A vanadium-for-La substitution in A-lanthanum oxide (charge 0, spin 1, about C3v symmetry, nucleus: La with 7 O at 2.34 to 2.73 Å, 3.39 Å from the atom with the most spin, mean of 3 alike) was studied in hybrid DFT (HSE06) (remark: hardly checked against measurements for such a metal; the isotropic part lacks core polarization), where its principal ¹³⁹La hyperfine value (smallest in size) equals 11.4 MHz, its principal ¹³⁹La hyperfine value (middle in size) equals 12.1 MHz and its principal ¹³⁹La hyperfine value (largest in size) equals 13.1 MHz.